First-principles data

crystal, symmetry, method, E_f [eV per atom]
B₇Mn₄Nb₃, Cmcm, r²SCAN, -0.56
CaGa₅Ni, P4/mmm, r²SCAN, -0.35
LaPd₅Sb, R3̄, r²SCAN, -0.69
CdCl₆In₂Mn, R3̄, r2SCAN+U+rVV10, -1.26